DFT results

We ran r²SCAN+rVV10 on a free-standing (100) slab of polar orthorhombic (Pca21) HfO2 with 8 cation layers (polar axis along c, clean surfaces) (remark: not checked against measurements) and found that its surface stress along the cell's 5.01 Å edge (positive if tensile) is 1.35 N/m, its surface stress perpendicular to the cell's 5.01 Å edge (positive if tensile) is 1.13 N/m and its magnitude of the shear surface stress along the cell's 5.01 Å edge is 5.84 N/m.